Calculated properties

| compound | symmetry | system | functional | remark | vacuum work function [eV] | experiment |
|---|---|---|---|---|---|---|
| ZrTa<sub>2</sub>WC<sub>4</sub>(11-20) surface | #160 | 4.7 Å thick film | r²SCAN | - | 4.01 | - |
| MnFe2Ni3 | Amm2 | (010) surface, 3.4 Å film | r²SCAN | - | 4.30 | - |
| NbW<sub>4</sub>S<sub>5</sub>Se<sub>5</sub> | #8 | nanosheet, 2L | rev-vdW-DF2 | doubtful | 5.68 | - |
| ordered PtS<sub>0.75</sub>Se<sub>1.25</sub> | - | N substituting for Se (site 4 of 5) in a sheet, 20% N substitution | HSE | doubtful | 5.22 | - |
| IrPt(10-11) surface | #166 | 7.1 Å thick film | r²SCAN | - | 5.49 | - |
| iron tetranitride (FeN<sub>4</sub>) | #2 | (110) facet, 7.1 Å thick film | GGA-PBEsol | - | 5.51 | - |
| TaW<sub>2</sub>SnS<sub>8</sub> | - | nanosheet | GAM | - | 5.74 | - |
| MnPt<sub>2</sub>Al | - | (110) thin film, roughly 12 Å in thickness, outermost Al sites occupied by Ga | r²SCAN | - | 4.59 | - |
| TiNbGe(10-10) surface | #189 | 11.9 Å thick film | r2SCAN+SOC | - | 4.13 | - |
| GeTiTe<sub>3</sub> | - | I substituting for Te in a sheet, substitution level 1/24 | DFT-LDA | doubtful | 4.71 | - |
| Cu<sub>2</sub>VS<sub>4</sub> | #111 | nanosheet, 1-layer-thick film | HSE06+D3(BJ) | - | 6.45 | - |
| ordered TiIn<sub>0.8</sub>Al<sub>0.2</sub>(101) surface | #123 | 8.7 Å thick film | r2SCAN+SOC | - | 3.67 | - |
| TaSn2 | Fddd | (010) surface, 7.3 Å film | GGA-PBEsol | - | 4.20 | - |
| SnReS<sub>4</sub> | #51 | nanosheet, 1-layer-thick film | rev-vdW-DF2 | - | 3.57 | - |
| Mg<sub>4</sub>Pt<sub>5</sub>Cu(110) surface | #123 | 8.3 Å thick film | HSE | - | 4.17 | - |
| Ag<sub>2</sub>Al(010) surface | #11 | 6.0 Å thick film | TM | - | 4.16 | - |
| columbium (Nb) | #194 | (10-10) facet, 14.1 Å thick film | r²SCAN | - | 3.96 | Nb (bcc, Im-3m): work function 4.3 eV |
| La<sub>2</sub>Sc<sub>4</sub>Ge<sub>3</sub>O<sub>2</sub>(101) surface | #139 | 12.6 Å thick film | DFT-LDA | - | 2.81 | - |
| LaNiGe<sub>2</sub>(001) surface | #62 | 15.7 Å thick film | r2SCAN+rVV10 | - | 3.86 | - |
| AlB2-type yttrium disilicide(10-11) surface | - | 10.4 Å thick film | r2SCAN+SOC | - | 4.00 | YSi2 (phase not stated): work function 3.48 eV (thermionic emission) |
| Nb<sub>4</sub>SnC<sub>2</sub>P(11-20) surface | #187 | 6.5 Å thick film | GGA-PBEsol | - | 4.01 | - |
| MgNi<sub>2</sub>Cu<sub>3</sub>(0001) surface | #166 | 6.3 Å thick film | HSEsol | - | 4.26 | - |
| WRhPt | Imm2 | (010) surface, 9.7 Å film | BLYP | - | 4.21 | - |
| ZrTiN(001) surface | #12 | 19.7 Å thick film | GGA-PBEsol | - | 3.67 | - |
| TiPd2Zn3 | P4mm | (110) surface, 4.5 Å film | r²SCAN | - | 4.50 | - |
| CoNiAl<sub>6</sub>(11-20) surface | #160 | 6.9 Å thick film | r2SCAN+rVV10 | - | 4.20 | - |
| HfNi<sub>2</sub>Te<sub>3</sub>(001) surface | #12 | 21.3 Å thick film | r²SCAN | - | 4.71 | - |
| CdSn3Se4 | P4/mmm | (110) surface, 14.7 Å film | GGA-PBEsol | - | 4.10 | - |
| Ti2Nb3Ru5 | - | (100) film, about 13 Å thick ({211} on the underlying cubic axes) | HISS | - | 4.04 | - |
| TiNb2C | P63/mmc | (10-10) surface, 8.0 Å film | HISS | - | 3.15 | - |
| In<sub>2</sub>VO<sub>5</sub>(010) surface | #63 | 10.7 Å thick film | GGA-PBEsol | doubtful | 4.78 | - |
| Zr<sub>4</sub>NiCu(101) surface | #124 | 8.0 Å thick film | r²SCAN | - | 3.52 | - |